lithium barium hydride (space group Pm-3m) by a calculation of Eu²⁺'s light (r2SCAN+U ΔSCF and a learned potential's force constants) -> width of Eu²⁺'s emission band at 300 K 341 meV
Na$_{3}$B$_{7}$O$_{12}$ (space group I-43d) by a calculation of Eu²⁺'s light (r2SCAN+U ΔSCF and a learned potential's force constants) -> width of Eu²⁺'s emission band at 300 K 224 meV